With DFT (r2SCAN), we obtain for Ba2In3Ga4Al (P-4m2) an ε2^inter(0.5 eV) of 50, an ε2^inter(0.75 eV) of 32, an ε2^inter(1 eV) of 20, an ε2^inter(1.25 eV) of 24, an ε2^inter(1.5 eV) of 27 and an ε2^inter(2 eV) of 27.